Computed values

When NaCuS (P63/mmc) is calculated with DFT (r2SCAN), the shear modulus is 29 GPa and the modulus of elasticity is 73 GPa.
When Y$_2$MgSiO$_6$ (P2$_1$/c, #14) is calculated with DFT (r2SCAN), the shear modulus is 114 GPa and the modulus of elasticity is 284 GPa.
When BaSrTi$_2$O$_6$ (Fm-3m, #225) is calculated with DFT (r2SCAN), the shear modulus is 121 GPa and the modulus of elasticity is 297 GPa.
We ran DFT (r2SCAN) on Ba$_{24}$LaO$_{25}$ (R-3m, #166) and found that its shear modulus is 37 GPa and its modulus of elasticity is 95 GPa.
We ran r2SCAN+rVV10 on Li$_6$Ag$_4$Cd$_2$In$_7$AsSe$_4$S$_{16}$ (I-4, #82) and found that its shear modulus is 14 GPa and its modulus of elasticity is 38 GPa.
We ran r2SCAN+rVV10 on HgCdTe2 (R3m) and found that its shear modulus is 13 GPa and its modulus of elasticity is 36 GPa.
When ZnO2 (Pa-3) is calculated with DFT (r2SCAN), the shear modulus is 72 GPa and the modulus of elasticity is 188 GPa.
When YSc$_4$O$_6$ (Cmcm, #63) is calculated with DFT (r2SCAN), the shear modulus is 99 GPa and the modulus of elasticity is 251 GPa.